Computed values

At the r²SCAN on HSE06 geometries level, F_{O}-Ti_{Mg} in magnesia (charge +1, spin 1, about C4v symmetry, nucleus: O with 6 Mg at 2.08 to 2.15 Å, 3.62 Å from the atom with the most spin, mean of 4 alike) shows a ¹⁷O C_Q of 0.35 MHz and a net spin within the atom's Voronoi cell of 0.002 electrons.